First-principles data

r²SCAN run on PtRh3Zn4 [R-3m] finished: mean Bader basin volume (Rh) = 16.1 Å³, mean Bader basin volume (Pt) = 18.3 Å³, mean Bader basin volume (Zn) = 10.3 Å³
r²SCAN run on CaMgIn4S8 [R3m] finished: mean Bader basin volume (Ca) = 14.8 Å³, mean Bader basin volume (Mg) = 5.8 Å³, mean Bader basin volume (In) = 16.7 Å³, mean Bader basin volume (S) = 30.4 Å³
r2SCAN+U run on dimolybdenum pentoxide [I-4] finished: mean Bader basin volume (Mo) = 10.1 Å³, mean Bader basin volume (O) = 14.4 Å³
r²SCAN run on Sc3AgC [Pm-3m] finished: mean Bader basin volume (Sc) = 12.1 Å³, mean Bader basin volume (Ag) = 37.5 Å³, mean Bader basin volume (C) = 18.1 Å³
r²SCAN run on CoIn2IrLa6 [I4/mmm] finished: mean Bader basin volume (La) = 27.5 Å³, mean Bader basin volume (Co) = 20.7 Å³, mean Bader basin volume (Ir) = 29.7 Å³, mean Bader basin volume (In) = 53.6 Å³
r²SCAN run on Na5AmTaP4 [Cc] finished: mean Bader basin volume (Na) = 10.6 Å³, mean Bader basin volume (Am) = 24.6 Å³, mean Bader basin volume (Ta) = 16.2 Å³, mean Bader basin volume (P) = 42.9 Å³
r²SCAN run on HfCoRuGa [F-43m] finished: mean Bader basin volume (Hf) = 12.2 Å³, mean Bader basin volume (Co) = 13.7 Å³, mean Bader basin volume (Ru) = 18.3 Å³, mean Bader basin volume (Ga) = 12.8 Å³
r²SCAN run on Gd3La5O12 [P1] finished: mean Bader basin volume (La) = 19.8 Å³, mean Bader basin volume (Gd) = 15.8 Å³, mean Bader basin volume (O) = 16.7 Å³
r2SCAN+rVV10 run on Rb2TaOCl5 [I4mm] finished: mean Bader basin volume (Rb) = 27.4 Å³, mean Bader basin volume (Ta) = 10.7 Å³, mean Bader basin volume (O) = 21.0 Å³, mean Bader basin volume (Cl) = 30.0 Å³
r²SCAN run on GeLaRh6Si3 [P-6m2] finished: mean Bader basin volume (La) = 19.0 Å³, mean Bader basin volume (Rh) = 16.6 Å³, mean Bader basin volume (Ge) = 11.4 Å³, mean Bader basin volume (Si) = 11.8 Å³
r2SCAN+rVV10 run on NpRb2Sc2Se6 [C2/m] finished: mean Bader basin volume (Rb) = 28.8 Å³, mean Bader basin volume (Sc) = 10.9 Å³, mean Bader basin volume (Np) = 20.0 Å³, mean Bader basin volume (Se) = 36.9 Å³
r²SCAN run on Ga2Se2Zr5 [Cmce] finished: mean Bader basin volume (Zr) = 16.4 Å³, mean Bader basin volume (Ga) = 22.0 Å³, mean Bader basin volume (Se) = 25.5 Å³
r²SCAN run on ScMgHfAg [P4mm] finished: mean Bader basin volume (Sc) = 12.9 Å³, mean Bader basin volume (Mg) = 7.8 Å³, mean Bader basin volume (Hf) = 33.8 Å³, mean Bader basin volume (Ag) = 28.8 Å³
r²SCAN run on In4Ni2Sc3 [P-6] finished: mean Bader basin volume (Sc) = 12.2 Å³, mean Bader basin volume (Ni) = 19.1 Å³, mean Bader basin volume (In) = 24.5 Å³
r²SCAN run on ordered SrAu3Ge0.5Si0.5 [Pmmn] finished: mean Bader basin volume (Sr) = 19.3 Å³, mean Bader basin volume (Au) = 26.5 Å³, mean Bader basin volume (Ge) = 16.0 Å³, mean Bader basin volume (Si) = 11.3 Å³
r²SCAN run on Hf3In2PdPt2Zn [Amm2] finished: mean Bader basin volume (Hf) = 14.1 Å³, mean Bader basin volume (Pd) = 20.1 Å³, mean Bader basin volume (Pt) = 25.0 Å³, mean Bader basin volume (Zn) = 14.3 Å³, mean Bader basin volume (In) = 19.3 Å³
r²SCAN run on Sr3Ca [Pmmm] finished: mean Bader basin volume (Sr) = 46.2 Å³, mean Bader basin volume (Ca) = 73.4 Å³
r²SCAN run on AlHf2Ta [P4/mmm] finished: mean Bader basin volume (Hf) = 17.1 Å³, mean Bader basin volume (Ta) = 23.9 Å³, mean Bader basin volume (Al) = 18.9 Å³
r2SCAN+U run on CaCrMg14O16 [Pmmm] finished: mean Bader basin volume (Ca) = 9.7 Å³, mean Bader basin volume (Mg) = 4.6 Å³, mean Bader basin volume (Cr) = 9.2 Å³, mean Bader basin volume (O) = 14.3 Å³
r²SCAN run on Ca6Ga2Rh [P-62m] finished: mean Bader basin volume (Ca) = 17.2 Å³, mean Bader basin volume (Rh) = 48.6 Å³, mean Bader basin volume (Ga) = 50.6 Å³
r²SCAN run on Ca2Ni12Si7 [P-6] finished: mean Bader basin volume (Ca) = 11.8 Å³, mean Bader basin volume (Ni) = 12.6 Å³, mean Bader basin volume (Si) = 12.9 Å³
r2SCAN+rVV10 run on AuBa2NRu [P4/mmm] finished: mean Bader basin volume (Ba) = 25.4 Å³, mean Bader basin volume (Ru) = 25.4 Å³, mean Bader basin volume (Au) = 33.7 Å³, mean Bader basin volume (N) = 12.9 Å³
r²SCAN run on Al2Au2Sm [P4/nmm] finished: mean Bader basin volume (Sm) = 19.4 Å³, mean Bader basin volume (Au) = 31.4 Å³, mean Bader basin volume (Al) = 8.4 Å³
r²SCAN run on Ge13Rh4Tm3 [Pm-3n] finished: mean Bader basin volume (Tm) = 14.9 Å³, mean Bader basin volume (Rh) = 18.1 Å³, mean Bader basin volume (Ge) = 18.2 Å³